{"compound": "NiAs-type scandium monotelluride", "method": "r²SCAN", "density of states within about 0.4 eV of the Fermi level [states/eV per atom]": 0.740}
{"compound": "CoSiZr", "space_group": "Pnma, orthorhombic", "method": "r²SCAN", "lattice constant a [Å]": 6.454, "lattice constant b [Å]": 3.846, "lattice constant c [Å]": 7.074}